DFT results

compound, case, method, remark, Bader charge of the reacting Al atom at the transition state [e], Bader charge of the reacting O atom at the transition state [e], Bader charge of the reacting Hf atom at the transition state [e], Bader charge of the reacting Cl atom at the transition state [e]
pristine amorphous Al2O3, "reaction HfCl4 → HfCl3* + Cl*, in-plane cell area 1.11 nm²", r²SCAN+rVV10, one patch of a glass that a learned potential made, 2.57, -1.66, 2.53, -0.67